Relaxed structures from a DFT study of Ru(hfac)2(CO)2 adsorbed on Ru(0001) precovered with 3.8 CO per nm²

They can include metastable forms and reference structures, such as a clean host or a free molecule. Learned potentials proposed many of the starting structures, and made any amorphous part.

A slab (C18F12H2O12Ru101), relaxed in rev-vdW-DF2 with the first 50 atoms held:
145
Lattice="13.5531 0 0 -6.7765 11.7373 0 0 0 27.5" pbc="T T F"
Ru 0 1.565 6
Ru 2.711 1.565 6
Ru 5.421 1.565 6
Ru 8.132 1.565 6
Ru 10.842 1.565 6
Ru -1.355 3.912 6
Ru 1.355 3.912 6
Ru 4.066 3.912 6
Ru 6.777 3.912 6
Ru 9.487 3.912 6
Ru -2.711 6.26 6
Ru 0 6.26 6
Ru 2.711 6.26 6
Ru 5.421 6.26 6
Ru 8.132 6.26 6
Ru -4.066 8.607 6
Ru -1.355 8.607 6
Ru 1.355 8.607 6
Ru 4.066 8.607 6
Ru 6.776 8.607 6
Ru -5.421 10.955 6
Ru -2.711 10.955 6
Ru 0 10.955 6
Ru 2.711 10.955 6
Ru 5.421 10.955 6
Ru 1.355 0.782 8.138
Ru 4.066 0.782 8.138
Ru 6.777 0.782 8.138
Ru 9.487 0.782 8.138
Ru 12.198 0.782 8.138
Ru 0 3.13 8.138
Ru 2.711 3.13 8.138
Ru 5.421 3.13 8.138
Ru 8.132 3.13 8.138
Ru 10.843 3.13 8.138
Ru -1.355 5.477 8.138
Ru 1.355 5.477 8.138
Ru 4.066 5.477 8.138
Ru 6.777 5.477 8.138
Ru 9.487 5.477 8.138
Ru -2.711 7.825 8.138
Ru 0 7.825 8.138
Ru 2.711 7.825 8.138
Ru 5.421 7.825 8.138
Ru 8.132 7.825 8.138
Ru -4.066 10.172 8.138
Ru -1.355 10.172 8.138
Ru 1.355 10.172 8.138
Ru 4.066 10.172 8.138
Ru 6.777 10.172 8.138
Ru 5.428 6.261 10.25
Ru -0.004 1.544 10.254
Ru 2.706 1.56 10.285
Ru 5.41 1.562 10.274
Ru 8.14 1.556 10.276
Ru 10.846 1.56 10.289
Ru -1.36 3.909 10.273
Ru 1.364 3.925 10.251
Ru 4.078 3.923 10.298
Ru 6.784 3.895 10.26
Ru 9.49 3.921 10.286
Ru -0.006 6.249 10.268
Ru -2.72 6.257 10.286
Ru 2.721 6.261 10.277
Ru 8.131 6.257 10.252
Ru -4.052 8.604 10.258
Ru -1.345 8.608 10.276
Ru 1.349 8.607 10.277
Ru 4.061 8.612 10.26
Ru 6.779 8.595 10.258
Ru -5.43 10.933 10.254
Ru 5.433 10.94 10.273
Ru -2.714 10.967 10.265
Ru 0.001 10.961 10.256
Ru 2.717 10.966 10.268
Ru 4.051 0.784 12.33
Ru 9.479 0.78 12.33
Ru 0.075 3.135 12.281
Ru 5.408 3.133 12.325
Ru 8.164 3.129 12.32
Ru 2.716 3.173 12.346
Ru 4.05 5.481 12.333
Ru 9.499 5.47 12.333
Ru -2.72 7.818 12.323
Ru 0.007 7.821 12.331
Ru 2.732 7.834 12.323
Ru -4.081 10.191 12.313
Ru 4.071 10.174 12.318
Ru 6.783 10.163 12.313
Ru 12.19 0.744 12.444
Ru 1.352 0.789 12.359
Ru 10.88 3.121 12.373
Ru -1.395 5.434 12.422
Ru 6.786 5.425 12.447
Ru 1.424 5.468 12.391
Ru 5.385 7.846 12.45
Ru 8.187 7.835 12.449
Ru -1.397 10.171 12.434
Ru 1.387 10.162 12.427
Ru 6.757 0.822 12.451
C -0.012 6.044 13.804
O 1.014 2.89 14.213
C 6.623 1.096 14.318
C 6.771 5.177 14.324
C 5.196 8.036 14.323
C 8.399 8.022 14.321
C -1.716 9.959 14.291
C 1.48 9.962 14.31
C 0.975 1.492 14.371
O 11.615 2.861 14.38
O 0.052 7.186 14.363
C -0.355 0.883 14.511
C 11.899 1.507 14.484
F 9.566 1.014 14.796
F 3.284 1.376 15.042
Ru -0.482 4.299 15.009
H 6.432 11.636 14.985
C 10.833 0.828 15.342
C 2.013 1.007 15.385
O -1.893 9.826 15.427
F 4.238 11.232 15.448
O 6.536 1.252 15.463
O 6.771 5.038 15.473
O 8.507 8.142 15.467
O 5.105 8.168 15.47
O 1.521 9.835 15.458
F -4.78 11.397 15.504
C -1.811 5.395 15.681
O 1.112 5.254 15.894
O -2.648 6.044 16.137
F 10.76 1.338 16.577
F 1.815 1.52 16.626
O -0.575 3.08 16.665
F 3.785 5.475 16.653
C 1.496 5.086 17.093
F 2.539 7.22 17.087
C 2.752 5.929 17.399
C -0.016 3.305 17.785
C 0.962 4.254 18.078
F -0.473 1.077 18.49
F 3.108 5.859 18.697
C -0.516 2.36 18.896
H 1.382 4.287 19.078
F 11.756 2.665 19.199
F 0.217 2.469 20.023

A slab (C18F12H2O12Ru101), relaxed in rev-vdW-DF2 with the first 50 atoms held:
145
Lattice="13.5531 0 0 -6.7765 11.7373 0 0 0 27.5" pbc="T T F"
Ru 0 1.565 6
Ru 2.711 1.565 6
Ru 5.421 1.565 6
Ru 8.132 1.565 6
Ru 10.842 1.565 6
Ru -1.355 3.912 6
Ru 1.355 3.912 6
Ru 4.066 3.912 6
Ru 6.777 3.912 6
Ru 9.487 3.912 6
Ru -2.711 6.26 6
Ru 0 6.26 6
Ru 2.711 6.26 6
Ru 5.421 6.26 6
Ru 8.132 6.26 6
Ru -4.066 8.607 6
Ru -1.355 8.607 6
Ru 1.355 8.607 6
Ru 4.066 8.607 6
Ru 6.776 8.607 6
Ru -5.421 10.955 6
Ru -2.711 10.955 6
Ru 0 10.955 6
Ru 2.711 10.955 6
Ru 5.421 10.955 6
Ru 1.355 0.782 8.138
Ru 4.066 0.782 8.138
Ru 6.777 0.782 8.138
Ru 9.487 0.782 8.138
Ru 12.198 0.782 8.138
Ru 0 3.13 8.138
Ru 2.711 3.13 8.138
Ru 5.421 3.13 8.138
Ru 8.132 3.13 8.138
Ru 10.843 3.13 8.138
Ru -1.355 5.477 8.138
Ru 1.355 5.477 8.138
Ru 4.066 5.477 8.138
Ru 6.777 5.477 8.138
Ru 9.487 5.477 8.138
Ru -2.711 7.825 8.138
Ru 0 7.825 8.138
Ru 2.711 7.825 8.138
Ru 5.421 7.825 8.138
Ru 8.132 7.825 8.138
Ru -4.066 10.172 8.138
Ru -1.355 10.172 8.138
Ru 1.355 10.172 8.138
Ru 4.066 10.172 8.138
Ru 6.777 10.172 8.138
Ru -0.003 1.547 10.251
Ru 2.717 1.57 10.273
Ru 5.436 1.555 10.27
Ru 8.112 1.556 10.272
Ru 10.837 1.568 10.28
Ru -1.357 3.912 10.275
Ru 1.365 3.928 10.258
Ru 4.064 3.923 10.287
Ru 6.778 3.926 10.263
Ru 9.502 3.922 10.282
Ru -2.72 6.268 10.283
Ru -0.006 6.254 10.269
Ru 2.722 6.27 10.273
Ru 5.439 6.252 10.257
Ru 8.119 6.25 10.261
Ru -4.051 8.614 10.259
Ru -1.342 8.611 10.271
Ru 1.345 8.609 10.274
Ru 4.059 8.621 10.261
Ru 6.778 8.613 10.259
Ru -5.43 10.936 10.258
Ru 5.432 10.944 10.277
Ru -2.72 10.965 10.276
Ru -0.001 10.976 10.259
Ru 2.724 10.963 10.271
Ru 4.063 0.783 12.325
Ru 6.765 0.798 12.343
Ru 9.467 0.778 12.325
Ru 0.075 3.136 12.285
Ru 2.696 3.184 12.341
Ru 4.047 5.502 12.329
Ru 6.773 5.504 12.332
Ru 9.507 5.508 12.33
Ru -2.717 7.83 12.32
Ru 0.005 7.83 12.332
Ru 2.73 7.84 12.319
Ru -4.078 10.194 12.318
Ru 4.072 10.177 12.321
Ru 6.781 10.172 12.32
Ru 12.189 0.75 12.442
Ru 1.355 0.796 12.356
Ru 5.419 3.146 12.445
Ru 10.911 3.124 12.368
Ru 8.161 3.157 12.417
Ru -1.389 5.443 12.421
Ru 1.416 5.477 12.389
Ru -1.389 10.205 12.445
Ru 1.378 10.188 12.43
Ru 5.4 7.835 12.456
Ru 8.175 7.829 12.457
C -0.01 6.044 13.811
O 0.994 2.879 14.22
C 8.446 3.569 14.249
C 5.345 3.27 14.332
C 8.368 7.932 14.338
C 5.217 7.964 14.335
C 1.465 9.996 14.313
C -1.679 10.122 14.315
C 0.949 1.477 14.369
O 11.589 2.854 14.384
O 0.053 7.187 14.366
C -0.385 0.874 14.504
C 11.872 1.5 14.486
F 9.544 0.939 14.78
F 3.252 1.291 15.048
Ru -0.503 4.293 15.014
H 6.401 11.627 14.978
C 10.812 0.808 15.343
C 1.97 0.976 15.392
O 8.611 3.811 15.371
O 5.319 3.353 15.486
O 8.472 8.009 15.488
O 5.122 8.07 15.485
O 1.505 9.867 15.461
O -1.846 10.063 15.459
F 4.253 11.219 15.477
F -4.868 11.368 15.532
C -1.816 5.406 15.691
O 1.08 5.251 15.916
O -2.628 6.079 16.156
F 10.709 1.341 16.564
F 1.787 1.516 16.624
O -0.603 3.068 16.661
F 3.711 5.601 16.717
C 1.438 5.097 17.125
F 2.383 7.273 17.19
C 2.654 5.984 17.465
C -0.055 3.289 17.787
C 0.902 4.253 18.099
F -0.514 1.05 18.456
F 3.004 5.892 18.765
C -0.549 2.326 18.886
H 1.306 4.29 19.106
F 11.726 2.629 19.204
F 0.193 2.413 20.008

A slab (C18F12H2O12Ru101), relaxed in rev-vdW-DF2 with the first 50 atoms held:
145
Lattice="13.5531 0 0 -6.7765 11.7373 0 0 0 27.5" pbc="T T F"
Ru 0 1.565 6
Ru 2.711 1.565 6
Ru 5.421 1.565 6
Ru 8.132 1.565 6
Ru 10.842 1.565 6
Ru -1.355 3.912 6
Ru 1.355 3.912 6
Ru 4.066 3.912 6
Ru 6.777 3.912 6
Ru 9.487 3.912 6
Ru -2.711 6.26 6
Ru 0 6.26 6
Ru 2.711 6.26 6
Ru 5.421 6.26 6
Ru 8.132 6.26 6
Ru -4.066 8.607 6
Ru -1.355 8.607 6
Ru 1.355 8.607 6
Ru 4.066 8.607 6
Ru 6.776 8.607 6
Ru -5.421 10.955 6
Ru -2.711 10.955 6
Ru 0 10.955 6
Ru 2.711 10.955 6
Ru 5.421 10.955 6
Ru 1.355 0.782 8.138
Ru 4.066 0.782 8.138
Ru 6.777 0.782 8.138
Ru 9.487 0.782 8.138
Ru 12.198 0.782 8.138
Ru 0 3.13 8.138
Ru 2.711 3.13 8.138
Ru 5.421 3.13 8.138
Ru 8.132 3.13 8.138
Ru 10.843 3.13 8.138
Ru -1.355 5.477 8.138
Ru 1.355 5.477 8.138
Ru 4.066 5.477 8.138
Ru 6.777 5.477 8.138
Ru 9.487 5.477 8.138
Ru -2.711 7.825 8.138
Ru 0 7.825 8.138
Ru 2.711 7.825 8.138
Ru 5.421 7.825 8.138
Ru 8.132 7.825 8.138
Ru -4.066 10.172 8.138
Ru -1.355 10.172 8.138
Ru 1.355 10.172 8.138
Ru 4.066 10.172 8.138
Ru 6.777 10.172 8.138
Ru 9.482 3.905 10.241
Ru -0.012 10.959 10.234
Ru -0.004 1.573 10.252
Ru 2.708 1.567 10.256
Ru 5.431 1.567 10.263
Ru 8.139 1.562 10.288
Ru 10.836 1.566 10.27
Ru -1.351 3.919 10.262
Ru 1.366 3.907 10.281
Ru 4.053 3.909 10.286
Ru 6.781 3.919 10.28
Ru -2.704 6.258 10.257
Ru 0.01 6.267 10.277
Ru 2.728 6.273 10.275
Ru 5.428 6.259 10.285
Ru 8.118 6.266 10.257
Ru -4.071 8.602 10.285
Ru -1.349 8.609 10.273
Ru 1.351 8.592 10.263
Ru 4.074 8.607 10.275
Ru 6.762 8.603 10.299
Ru -5.417 10.95 10.256
Ru -2.714 10.953 10.253
Ru 2.705 10.966 10.268
Ru 5.438 10.959 10.272
Ru 12.197 0.777 12.309
Ru 0.02 3.12 12.316
Ru 2.697 3.108 12.322
Ru 5.428 3.116 12.314
Ru -1.359 5.495 12.321
Ru 6.802 5.478 12.323
Ru -2.741 7.859 12.326
Ru 2.736 7.868 12.33
Ru 8.14 7.853 12.328
Ru -4.055 10.146 12.325
Ru -1.373 10.146 12.316
Ru 4.091 10.228 12.315
Ru 6.784 10.167 12.327
Ru 4.09 0.768 12.435
Ru 6.78 0.777 12.381
Ru 9.517 0.775 12.383
Ru 10.877 3.119 12.421
Ru 8.139 3.161 12.38
Ru 1.391 5.464 12.404
Ru 9.466 5.499 12.421
Ru 0.02 7.867 12.4
Ru 1.325 10.166 12.419
Ru 1.323 0.78 12.459
Ru 4.092 5.372 12.454
Ru 5.423 7.849 12.549
C 8.043 1.619 13.785
C 0.217 6.347 13.859
C 4.314 0.57 14.304
C 1.11 0.709 14.338
C 11.102 2.976 14.301
C 9.543 5.761 14.294
O -0.921 5.973 14.314
C 1.199 10.246 14.307
O 3.039 7.968 14.386
O 3.524 5.217 14.451
C 4.837 5.588 14.498
C 4.406 8.1 14.515
C 5.291 6.977 14.612
F 4.192 10.463 14.834
F 5.398 3.283 14.868
O 8.147 1.642 14.974
Ru 1.887 6.283 15.147
H 6.229 7.128 15.154
C 5.628 4.562 15.311
F 6.96 4.784 15.252
O 4.438 0.45 15.449
O 11.233 2.899 15.446
O 9.614 5.923 15.437
C 4.752 9.317 15.365
O 0.987 0.652 15.487
F 6.079 9.531 15.467
O 1.154 10.331 15.459
C 1.114 4.747 15.807
O 0.523 7.506 16.078
O 0.679 3.764 16.226
F 5.268 4.581 16.602
F 4.252 9.221 16.612
F -1.361 9.15 16.688
O 3.137 6.498 16.785
C 0.622 7.938 17.265
C -0.607 8.756 17.724
C 2.819 7.051 17.886
C 1.649 7.739 18.194
F -0.234 9.845 18.427
F 5.131 7.097 18.465
F -1.373 7.981 18.534
C 3.902 6.878 18.97
H 1.546 8.179 19.182
F 3.863 5.61 19.441
F 3.72 7.715 20.012

A slab (C18F12H2O12Ru101), relaxed in rev-vdW-DF2 with the first 50 atoms held:
145
Lattice="13.5531 0 0 -6.7765 11.7373 0 0 0 27.5" pbc="T T F"
Ru 0 1.565 6
Ru 2.711 1.565 6
Ru 5.421 1.565 6
Ru 8.132 1.565 6
Ru 10.842 1.565 6
Ru -1.355 3.912 6
Ru 1.355 3.912 6
Ru 4.066 3.912 6
Ru 6.777 3.912 6
Ru 9.487 3.912 6
Ru -2.711 6.26 6
Ru 0 6.26 6
Ru 2.711 6.26 6
Ru 5.421 6.26 6
Ru 8.132 6.26 6
Ru -4.066 8.607 6
Ru -1.355 8.607 6
Ru 1.355 8.607 6
Ru 4.066 8.607 6
Ru 6.776 8.607 6
Ru -5.421 10.955 6
Ru -2.711 10.955 6
Ru 0 10.955 6
Ru 2.711 10.955 6
Ru 5.421 10.955 6
Ru 1.355 0.782 8.138
Ru 4.066 0.782 8.138
Ru 6.777 0.782 8.138
Ru 9.487 0.782 8.138
Ru 12.198 0.782 8.138
Ru 0 3.13 8.138
Ru 2.711 3.13 8.138
Ru 5.421 3.13 8.138
Ru 8.132 3.13 8.138
Ru 10.843 3.13 8.138
Ru -1.355 5.477 8.138
Ru 1.355 5.477 8.138
Ru 4.066 5.477 8.138
Ru 6.777 5.477 8.138
Ru 9.487 5.477 8.138
Ru -2.711 7.825 8.138
Ru 0 7.825 8.138
Ru 2.711 7.825 8.138
Ru 5.421 7.825 8.138
Ru 8.132 7.825 8.138
Ru -4.066 10.172 8.138
Ru -1.355 10.172 8.138
Ru 1.355 10.172 8.138
Ru 4.066 10.172 8.138
Ru 6.777 10.172 8.138
Ru 0.001 1.546 10.246
Ru 1.369 3.933 10.248
Ru 2.716 1.571 10.284
Ru 5.43 1.564 10.282
Ru 8.123 1.551 10.271
Ru 10.832 1.568 10.282
Ru -1.363 3.908 10.271
Ru 4.07 3.918 10.309
Ru 6.767 3.922 10.27
Ru 9.503 3.92 10.275
Ru 8.127 6.247 10.253
Ru -2.721 6.266 10.284
Ru -0.005 6.252 10.273
Ru 2.716 6.262 10.256
Ru 5.44 6.254 10.259
Ru -4.052 8.61 10.258
Ru -1.344 8.61 10.272
Ru 1.346 8.611 10.27
Ru 4.06 8.618 10.255
Ru 6.78 8.611 10.258
Ru -5.43 10.934 10.257
Ru 5.431 10.941 10.274
Ru -2.72 10.959 10.269
Ru -0.002 10.974 10.255
Ru 2.722 10.963 10.274
Ru 4.068 0.769 12.334
Ru 6.752 0.81 12.339
Ru 9.469 0.775 12.329
Ru 0.072 3.137 12.272
Ru 6.792 5.5 12.325
Ru 9.501 5.493 12.328
Ru -2.716 7.826 12.319
Ru 0.007 7.829 12.332
Ru 2.736 7.833 12.313
Ru -4.081 10.191 12.317
Ru 4.071 10.169 12.318
Ru 6.784 10.171 12.318
Ru 1.358 0.793 12.351
Ru 12.193 0.75 12.431
Ru 5.453 3.111 12.399
Ru 8.13 3.148 12.432
Ru 10.903 3.125 12.365
Ru 2.683 3.172 12.431
Ru -1.388 5.437 12.423
Ru 1.39 5.491 12.381
Ru 4.059 5.522 12.391
Ru 5.404 7.839 12.446
Ru -1.388 10.202 12.444
Ru 1.376 10.18 12.428
Ru 8.178 7.822 12.458
C 4.12 3.958 13.801
C -0.016 6.032 13.827
O 1.028 2.876 14.207
C 8.107 3.411 14.309
C 8.424 7.95 14.332
C 5.299 7.993 14.33
C 1.457 9.996 14.312
C -1.694 10.08 14.31
C 0.975 1.474 14.365
O 11.603 2.848 14.374
O 0.039 7.184 14.366
C -0.361 0.876 14.496
C 11.892 1.494 14.474
F 9.565 0.931 14.764
F 3.295 1.169 14.993
O 4.142 3.967 14.995
Ru -0.501 4.291 15.017
H 6.423 11.627 14.967
C 10.833 0.8 15.331
C 2.002 0.963 15.386
O 8.105 3.579 15.454
O 8.562 8.046 15.477
O 5.263 8.121 15.479
O 1.499 9.87 15.46
O -1.871 9.994 15.45
F 4.274 11.213 15.466
F -4.917 11.371 15.596
C -1.853 5.352 15.687
O 1.019 5.294 15.979
O -2.704 5.982 16.144
F 10.722 1.334 16.551
F 1.893 1.581 16.587
O -0.569 3.016 16.629
F 3.309 6.389 16.696
C 1.344 5.138 17.197
C 2.394 6.175 17.651
C -0.037 3.215 17.767
F 1.765 7.346 17.91
C 0.854 4.221 18.128
F -0.438 0.931 18.313
C -0.479 2.178 18.82
F 3.031 5.786 18.776
H 1.242 4.245 19.142
F 11.802 2.439 19.197
F 0.298 2.211 19.92

A slab (C18F12H2O12Ru101), relaxed in rev-vdW-DF2 with the first 50 atoms held:
145
Lattice="13.5531 0 0 -6.7765 11.7373 0 0 0 27.5" pbc="T T F"
Ru 0 1.565 6
Ru 2.711 1.565 6
Ru 5.421 1.565 6
Ru 8.132 1.565 6
Ru 10.842 1.565 6
Ru -1.355 3.912 6
Ru 1.355 3.912 6
Ru 4.066 3.912 6
Ru 6.777 3.912 6
Ru 9.487 3.912 6
Ru -2.711 6.26 6
Ru 0 6.26 6
Ru 2.711 6.26 6
Ru 5.421 6.26 6
Ru 8.132 6.26 6
Ru -4.066 8.607 6
Ru -1.355 8.607 6
Ru 1.355 8.607 6
Ru 4.066 8.607 6
Ru 6.776 8.607 6
Ru -5.421 10.955 6
Ru -2.711 10.955 6
Ru 0 10.955 6
Ru 2.711 10.955 6
Ru 5.421 10.955 6
Ru 1.355 0.782 8.138
Ru 4.066 0.782 8.138
Ru 6.777 0.782 8.138
Ru 9.487 0.782 8.138
Ru 12.198 0.782 8.138
Ru 0 3.13 8.138
Ru 2.711 3.13 8.138
Ru 5.421 3.13 8.138
Ru 8.132 3.13 8.138
Ru 10.843 3.13 8.138
Ru -1.355 5.477 8.138
Ru 1.355 5.477 8.138
Ru 4.066 5.477 8.138
Ru 6.777 5.477 8.138
Ru 9.487 5.477 8.138
Ru -2.711 7.825 8.138
Ru 0 7.825 8.138
Ru 2.711 7.825 8.138
Ru 5.421 7.825 8.138
Ru 8.132 7.825 8.138
Ru -4.066 10.172 8.138
Ru -1.355 10.172 8.138
Ru 1.355 10.172 8.138
Ru 4.066 10.172 8.138
Ru 6.777 10.172 8.138
Ru 1.361 8.61 10.239
Ru -0.007 1.574 10.277
Ru 2.716 1.558 10.266
Ru 5.429 1.568 10.258
Ru 8.128 1.577 10.264
Ru 10.842 1.551 10.277
Ru -1.344 3.916 10.291
Ru 1.365 3.906 10.279
Ru 4.066 3.909 10.273
Ru 6.781 3.91 10.265
Ru 9.481 3.92 10.263
Ru -2.721 6.27 10.266
Ru 0.015 6.263 10.253
Ru 2.711 6.267 10.255
Ru 5.41 6.263 10.294
Ru 8.128 6.262 10.276
Ru -4.072 8.612 10.258
Ru -1.349 8.608 10.278
Ru 4.066 8.603 10.259
Ru 6.769 8.607 10.26
Ru 2.711 10.946 10.284
Ru -5.41 10.969 10.252
Ru -2.712 10.954 10.254
Ru -0.014 10.958 10.274
Ru 5.427 10.966 10.262
Ru 6.813 0.779 12.331
Ru 2.756 3.123 12.321
Ru 10.833 3.135 12.325
Ru 5.459 3.158 12.321
Ru -1.407 5.528 12.299
Ru 4.091 5.455 12.32
Ru 6.751 5.502 12.32
Ru -2.744 7.835 12.311
Ru 8.12 7.83 12.318
Ru -1.312 10.169 12.326
Ru 1.295 10.17 12.317
Ru 9.465 0.741 12.36
Ru 1.331 0.815 12.414
Ru 4.142 0.795 12.439
Ru 12.171 0.799 12.371
Ru 8.178 3.118 12.385
Ru -0.022 3.187 12.399
Ru 1.421 5.47 12.428
Ru 9.426 5.53 12.374
Ru -0.027 7.79 12.387
Ru 2.685 7.815 12.361
Ru 5.431 7.797 12.377
Ru -4.046 10.161 12.432
Ru 6.788 10.154 12.42
Ru 4.055 10.195 12.477
C 3.9 8.669 13.828
C 4.072 11.649 13.903
C 4.595 0.919 14.274
C 1.032 1.014 14.277
O 10.457 3.298 14.336
O -1.465 6.105 14.334
C 6.615 10.035 14.309
C -3.979 10.208 14.322
C 9.058 3.521 14.353
C -0.348 6.962 14.389
O 0.121 3.861 14.491
C 1.127 4.827 14.476
C 8.733 4.989 14.477
H 7.638 5.181 14.474
C 0.938 6.261 14.491
F 2.832 3.155 14.766
H 1.756 6.839 14.931
O 3.924 8.417 14.995
O 10.905 0.129 15.065
F -1.632 8.844 15.13
F 7.793 7.524 15.236
F 8.432 1.356 15.254
C 2.331 4.344 15.277
F 3.361 5.219 15.277
O 4.836 0.974 15.406
O 0.865 1.116 15.417
C -0.536 8.09 15.407
F 0.54 8.913 15.437
C 8.375 2.692 15.457
O 6.491 9.994 15.454
O -3.964 10.269 15.475
F 7.062 3.031 15.556
Ru -1.607 4.375 15.596
C 9.299 5.695 15.597
C 8.473 6.849 16.206
O 10.316 5.42 16.283
C 11.833 2.821 16.642
F 2.021 4.074 16.555
F 8.93 2.922 16.68
F -0.717 7.634 16.672
F -4.32 7.718 16.872
C -0.62 5.018 17.027
F 7.554 6.33 17.05
O 11.816 1.906 17.333
O -0.118 5.296 18.025
